Se–Cs pair (neutral atoms, isolated), lowest-lying state found, rV(r)/(Z_1Z_2) in atomic units
functional: scalar-relativistic r2SCAN
remark: not checked against measurements
φ(r = 2.2 Å): 2.29e-05
φ(r = 2.4 Å): -0.000126
φ(r = 2.6 Å): -0.000215

Mg–Cu pair (neutral atoms, isolated), lowest-lying state found, rV(r)/(Z_1Z_2) in atomic units
functional: scalar-relativistic r2SCAN
remark: not checked against measurements
φ(r = 0.15 Å): 0.348
φ(r = 0.2 Å): 0.266
φ(r = 0.25 Å): 0.212
φ(r = 0.3 Å): 0.167
φ(r = 0.35 Å): 0.131
φ(r = 0.4 Å): 0.104

B–Cu pair (neutral atoms, isolated), lowest-lying state found, rV(r)/(Z_1Z_2) in atomic units
functional: scalar-relativistic r2SCAN
remark: not checked against measurements
φ(r = 0.35 Å): 0.137
φ(r = 0.4 Å): 0.112
φ(r = 0.45 Å): 0.0924
φ(r = 0.5 Å): 0.0753
φ(r = 0.6 Å): 0.0486
φ(r = 0.7 Å): 0.0310

Sc–Pd pair (neutral atoms, isolated), lowest-lying state found, rV(r)/(Z_1Z_2) in atomic units
functional: scalar-relativistic r2SCAN
remark: not checked against measurements
φ(r = 0.6 Å): 0.0411
φ(r = 0.7 Å): 0.0271
φ(r = 0.8 Å): 0.0178
φ(r = 0.9 Å): 0.0118
φ(r = 1 Å): 0.00800
φ(r = 1.1 Å): 0.00539

Zn–Mo pair (neutral atoms, isolated), lowest-lying state found, rV(r)/(Z_1Z_2) in atomic units
functional: scalar-relativistic r2SCAN
remark: not checked against measurements
φ(r = 0.3 Å): 0.133
φ(r = 0.35 Å): 0.105
φ(r = 0.4 Å): 0.0828
φ(r = 0.45 Å): 0.0664
φ(r = 0.5 Å): 0.0544
φ(r = 0.6 Å): 0.0350

Zr–Re pair (neutral atoms, isolated), lowest-lying state found, rV(r)/(Z_1Z_2) in atomic units
functional: scalar-relativistic r2SCAN
remark: not checked against measurements
φ(r = 0.35 Å): 0.0818
φ(r = 0.4 Å): 0.0642
φ(r = 0.45 Å): 0.0507
φ(r = 0.5 Å): 0.0397
φ(r = 0.6 Å): 0.0252
φ(r = 0.7 Å): 0.0168

an isolated pair of neutral Ar and Kr atoms, lowest electronic state found, the interaction energy over the bare nuclei's repulsion
functional: scalar-relativistic r2SCAN
remark: this method missed its lab check on noble gases' repulsion below 80 eV
φ(r = 0.2 Å): 0.253
φ(r = 0.25 Å): 0.194
φ(r = 0.3 Å): 0.152
φ(r = 0.35 Å): 0.122
φ(r = 0.4 Å): 0.101
φ(r = 0.45 Å): 0.0827

O–Co pair (neutral atoms, isolated), lowest-lying state found, rV(r)/(Z_1Z_2) in atomic units
functional: scalar-relativistic r2SCAN
remark: not checked against measurements; r2SCAN's free Co atom has a configuration that isn't the lowest in CCSD(T)
φ(r = 0.7 Å): 0.0258
φ(r = 0.8 Å): 0.0165
φ(r = 0.9 Å): 0.0104
φ(r = 1 Å): 0.00610
φ(r = 1.1 Å): 0.00297
φ(r = 1.2 Å): 0.000788